According to DFT-HSE06, the tin sulfide Sn₄S₅ (I4/m) ((110) biaxial strain, ε = +1.2%) has a volume of 24.8 Å³ per atom.
At the DFT-r2SCAN level, Ca2YS3 (P-3m1) (+1.5% uniaxial strain along [0001]) shows a volume of 22.4 Å³ per atom.
According to r2SCAN+SOC, SnAg₂BaS₂Te₂ (C2) has a volume of 30.1 Å³ per atom.
At the PET-MAD-S 1.6 (machine-learned potential) level, Sc₂GeSe (R3̄m) shows a volume of 20.9 Å³ per atom.
At the WC level, the zinc indium gallium selenide ZnInGaSe₄ (I4̄) shows a volume of 24.9 Å³ per atom.
According to DFT-PBEsol, the zirconium ruthenium iron germanide ZrRuFeGe (F4̄3m) has a volume of 14.1 Å³ per atom.
At the vdW-DF-cx level, the calcium indium chloride CaInCl₃ (Cmcm) shows a volume of 27.6 Å³ per atom.
According to DFT (LDA), ZnGaAlS2O2 (C2) has a volume of 15.7 Å³ per atom.